DFT results

Ni4Cu3Zn (I4/mmm), -2.4% equibiaxial strain in (100), other strain components zero | MACE-MPA-0 (machine-learned potential) | energy relative to the unstrained structure: 16.90 meV/atom | average of the two in-plane principal stresses (tension taken as positive): -10.46 GPa
lutetium oxide (Cmcm), (010) plane strained biaxially by -1% | PET-MAD-S 1.6+D3(BJ) (machine-learned potential) | energy relative to the unstrained structure: 2.297 meV/atom | average of the two in-plane principal stresses (tension taken as positive): -3.178 GPa
D024 TiPt3 (P63/mmc), (10-10) plane strained biaxially by +0.5% | MEAM (force field) | energy relative to the unstrained structure: 0.860 meV/atom | average of the two in-plane principal stresses (tension taken as positive): 1.776 GPa
MnRu2Ga (R-3m), (10-10) plane strained biaxially by -0.75% | PET-OMat-S (machine-learned potential) | energy relative to the unstrained structure: 2.000 meV/atom | average of the two in-plane principal stresses (tension taken as positive): -3.200 GPa
Ag3LaGa2O6 (C2/m), [100] axis strained uniaxially by -2% | PET-OMat-S (machine-learned potential) | energy relative to the unstrained structure: 2.252 meV/atom | uniaxial normal stress (compression negative): -2.481 GPa
fcc silver, (111) plane strained biaxially by -0.75% | PBEsol+D3(BJ) (remark: doubtful: the k-mesh, or the interpolation on it, may be too coarse) | energy relative to the unstrained structure: 1.628 meV/atom | average of the two in-plane principal stresses (tension taken as positive): -2.036 GPa
MgZn3S3Te (P3m1), +6.75% shear strain between [0001] and [1-100] | PET-MAD-S 1.6+D3(BJ) (machine-learned potential) | energy relative to the unstrained structure: 6.256 meV/atom | shearing stress (τ): 1.264 GPa
Mg2Ge2P3As (Pm), -1% uniaxial strain along [001] | SevenNet-0 (machine-learned potential) | energy relative to the unstrained structure: 0.305 meV/atom | uniaxial normal stress (compression negative): -0.419 GPa
FeCo3Ni3 (P63/m), (0001) plane strained biaxially by -1.2% | EAM (force field) | energy relative to the unstrained structure: 3.714 meV/atom | average of the two in-plane principal stresses (tension taken as positive): -4.670 GPa
Cs2ScI5 (P4/mmm), [001] axis strained uniaxially by +0.75% | LAK | energy relative to the unstrained structure: 0.240 meV/atom | uniaxial normal stress (compression negative): 0.226 GPa
C11H13ClN2O (P-1), [100] axis strained uniaxially by +1% | rVV10 | energy relative to the unstrained structure: 0.082 meV/atom | uniaxial normal stress (compression negative): 0.090 GPa
CuNbO3 (C2/m), under uniaxial strain of +1.5% in the [001] direction, other dimensions fixed | PET-MAD-S 1.6 (machine-learned potential) | energy relative to the unstrained structure: 1.695 meV/atom | uniaxial normal stress (compression negative): 2.716 GPa
Sc5AlGaN7 (R3m), -0.5% biaxial strain in the (0001) plane | DFT (PBEsol) | energy relative to the unstrained structure: 0.933 meV/atom | average of the two in-plane principal stresses (tension taken as positive): -2.627 GPa
CdZnSSe (R3m), +3.38% shear strain between [1-100] and [0001] | Stillinger-Weber (force field) | energy relative to the unstrained structure: 2.743 meV/atom | shearing stress (τ): 1.100 GPa
Hf2Zr6ON (Fm-3m), under uniaxial strain of +1% in the [110] direction, other dimensions fixed | SevenNet-0 (machine-learned potential) | energy relative to the unstrained structure: 1.189 meV/atom | uniaxial normal stress (compression negative): 2.009 GPa
ordered Cd0.5Hg0.5S0.25Te0.75 (P3m1), (0001) plane strained biaxially by +0.5% | DFT (PBEsol) | energy relative to the unstrained structure: 0.367 meV/atom | average of the two in-plane principal stresses (tension taken as positive): 0.366 GPa